First-principles data

Ca$_{3}$Sn$_{2}$S$_{7}$ (calcium tin sulfide) in P6$_{3}$, no. 173 by r2SCAN+rVV10 => enthalpy of formation -1.45 eV per atom
CaLaCu$_{2}$O$_{5}$ (calcium lanthanum copper oxide) in P4/mmm, no. 123 by r2SCAN meta-GGA => enthalpy of formation -2.10 eV per atom